First-principles data

Task: estimate the r2SCAN+rVV10 result for CrO(OH) [Pca2$_{1}$, No. 29].
Answer: largest atomic moment 2.36 μB, magnetisation 0.00 T and lead of parallel spins over the best other order -14 meV per magnetic atom

Q: What does r2SCAN+U+rVV10 give for RbCo$_{2}$O$_{3}$ [Cc, No. 9]?
A: The largest atomic moment is 2.72 μB, the magnetisation is 0.14 T and the lead of parallel spins over the best other order is -137.4 meV per magnetic atom.

Q: What does PBE give for Ti$_{2}$TaSn [P4$_{2}$/mmc, No. 131]?
A: The largest atomic moment is 0.10 μB, the magnetisation is 0.05 T, the size of the spin polarisation at Fermi level is 1 % and the lead of parallel spins over the best other order is 0.0 meV per magnetic atom.

Q: What does r2SCAN give for Tl$_{3}$U$_{4}$O$_{12}$ [Im-3m, No. 229]?
A: The largest atomic moment is 0.71 μB, the magnetisation is 0.00 T, the size of the spin polarisation at Fermi level is 0.0 % and the lead of parallel spins over the best other order is -8 meV per magnetic atom.